Simulation summary

With DFT-PBEsol, we obtain for the trigonal RhGe4(10-10) surface [P3121] (3.6-Å-thick slab) an E_surf of 1.09 J/m^2. Calculations on monoclinic Sr2AgPdNi2Au6 [C2] with DFT (r2SCAN) yield a mean interatomic distance between gold and its 6 nearest neighbouring atoms of 2.749 Å and a mean interatomic distance between nickel and its 6 nearest neighbouring atoms of 2.697 Å.